[r2SCAN] Pd5Ag in Pmmn, no. 59: nearest neighbours (Pd–Pd) = 2.76 Å, nearest neighbours (Pd–Ag) = 2.79 Å
[r2SCAN+U] MnV3O8 in C2, no. 5: nearest neighbours (V–O) = 1.66 Å, nearest neighbours (Mn–O) = 1.99 Å
[r2SCAN] TbTm3(PO4)4 in Cm, no. 8: nearest neighbours (P–O) = 1.54 Å, nearest neighbours (Tm–O) = 2.26 Å, nearest neighbours (Tb–O) = 2.29 Å
[r2SCAN+rVV10] Rb2MnAlSe4 in Fddd, no. 70: nearest neighbours (Al–Se) = 2.39 Å, nearest neighbours (Mn–Se) = 2.43 Å, nearest neighbours (Rb–Se) = 3.56 Å